SiH4/m-HfO2(-111) adsorption system, fluorinated surface with 18.3 fluorine atoms/nm², coverage 0.76 × 10¹⁴ cm⁻², molecular state | r2SCAN+rVV10 (remark: not checked against measurements; the surface is metastable, as it has a lower form) | E_slab+ads − E_slab − E_ads,free -0.31 eV
CH3 adsorbed on Si-terminated NiSi2(111) | optB88-vdW//rev-vdW-DF2 (remark: the same calculation in rev-vdW-DF2 missed its lab check) | chemisorption or physisorption energy (negative if bound) -2.69 eV | formation energy w.r.t. CH4(g) + H2(g) -0.27 eV